DFT results

| Crystal | Symmetry | Theory | Result |
|---|---|---|---|
| HfGeW2Si2 | No. 38 | TM | density of states within about 0.2 eV of the Fermi level 0.452 states/eV per atom |
| Co4CuRuAl2 | Cmmm | DFT-PBEsol | density of states within about 0.2 eV of the Fermi level 1.170 states/eV per atom; spin polarisation near the Fermi level -49.47 %; largest spin moment on one atom 0.571 μB; magnetocrystalline anisotropy (positive for an easy axis) -0.069 meV/atom; magnetocrystalline anisotropy per volume (positive for an easy axis) -0.965 MJ/m³; orbital moment of the most magnetic element 0.034 μB |